{"compound": "wurtzite GaN", "space_group": "P63mc", "system": "B on Ga's site next to interstitial Ga, charge 0, spin 1/2, about Cs symmetry, nucleus: N with 1 B at 1.32 Å and 2 Ga at 1.88 Å, with the most spin", "method": "HSE", "remark": "the sign means little, as η is near 1", "¹⁴N nuclear quadrupole coupling constant [MHz]": -3.09, "η_EFG": 0.96}
{"compound": "h-BN", "space_group": "P63/mmc", "system": "Mg on B's site next to Si on B's site, at the measured lattice, charge +1, spin 1/2, about C1 symmetry, nucleus: N with 3 B at 1.43 to 1.45 Å, 2.39 Å from the atom with the most spin", "method": "r²SCAN on HSE06 geometries", "¹⁴N nuclear quadrupole coupling constant [MHz]": 0.24, "spin density integrated over the atom's Voronoi cell [electrons]": 0.046}
{"compound": "wurtzite AlN", "system": "Hf–S complex (Hf_Al–S_N), charge +1, spin 1/2, about Cs symmetry, nucleus: N with 3 Al at 1.86 to 1.88 Å and 1 Hf at 2.11 Å, 2.11 Å from the atom with the most spin", "method": "r²SCAN on HSE06 geometries", "¹⁴N nuclear quadrupole coupling constant [MHz]": -0.66, "spin density integrated over the atom's Voronoi cell [electrons]": 0.054}